Computed values

r2SCAN meta-GGA predicts that Pd substituting for Cu in LaCu2Al3 [P6/mmm] (1 in 18) has a density of states within about 0.4 eV of the Fermi level of 0.295 states/eV per atom.
DFT-LDA predicts that Ag9Cu3Sn4 [Pm] (remark: doubtful: the k-mesh, or the interpolation on it, may be too coarse) has a density of states within about 0.4 eV of the Fermi level of 0.293 states/eV per atom.
MS-PBEl gives a neutral missing Ta atom (v_{Ta}) (11-fold site) in a sheet of Ta2Te3 (30-atom cell) a density of states within about 0.4 eV of the Fermi level of 0.406 states/eV per atom.
r2SCAN meta-GGA predicts that S substituting for Se in Sc5CSe4 [I4/m] (1 in 12) has a density of states within about 0.4 eV of the Fermi level of 0.460 states/eV per atom.
EV93 gives a Cd dopant on an Al site (Cd_{Al}) (site 4 of 5) in Ca2AgAl7 [C222] (1 in 21) a density of states within about 0.4 eV of the Fermi level of 0.279 states/eV per atom.
HSE06 hybrid DFT gives Y substituting for Ba (site 3 of 4) in Ba7In3O2 [P2/m] (1 in 14) a density of states within about 0.4 eV of the Fermi level of 0.386 states/eV per atom.
r2SCAN meta-GGA gives Cu substituting for Zn in Ta2FeIr2NiZn2 [P-4m2] (1 in 8) a density of states within about 0.4 eV of the Fermi level of 0.445 states/eV per atom.
HSE06 hybrid DFT predicts that a Ni dopant on a Ge site (Ni_{Ge}) in TaGe2 [P3212] (1 in 18) (remark: doubtful: the average over energy may be far from the value at the Fermi level itself, and can even change the other way) has a density of states within about 0.4 eV of the Fermi level of 0.253 states/eV per atom.
r2SCAN meta-GGA predicts that V-phase Sc2AlSi2 has a density of states within about 0.4 eV of the Fermi level of 0.347 states/eV per atom, a shear modulus (Hill average) of 79.55 GPa, a Young's modulus (Hill average) of 191.4 GPa, an elastic constant C11 of 194.7 GPa, an elastic constant C12 of 69.19 GPa and an elastic constant C13 of 65.80 GPa.
r2SCAN+rVV10 predicts that Ti6CN3 [P21/m] has a density of states within about 0.4 eV of the Fermi level of 0.435 states/eV per atom.
HSE06 hybrid DFT predicts that a Sr2Pd(001) slab [Pnma] (9.6 Å film) has a density of states within about 0.4 eV of the Fermi level of 0.554 states/eV per atom.
r2SCAN meta-GGA gives BaIrSbF [P4/nmm] a density of states within about 0.4 eV of the Fermi level of 0.408 states/eV per atom.
r2SCAN-L predicts that a neutral Si-on-Pd antisite (Si_{Pd}) in Ba2Pd6SiP [R-3m] (30-atom cell) has a density of states within about 0.4 eV of the Fermi level of 0.371 states/eV per atom.
r2SCAN+SOC predicts that a neutral native Zr interstitial (Zr_{i}) in Zr5Ge2Sb [Fmmm] (32-atom cell) has a density of states within about 0.4 eV of the Fermi level of 0.700 states/eV per atom.
DFT (PBEsol) gives elpasolite Rb2NaVF6 a density of states within about 0.4 eV of the Fermi level of 0.419 states/eV per atom, a spin polarisation near the Fermi level of 100 % and a largest spin moment on one atom of 1.609 μB.
DFT-LDA gives a neutral missing Zr atom (v_{Zr}) in LaZrGe [P4/nmm] (24-atom cell) a density of states within about 0.4 eV of the Fermi level of 1.175 states/eV per atom.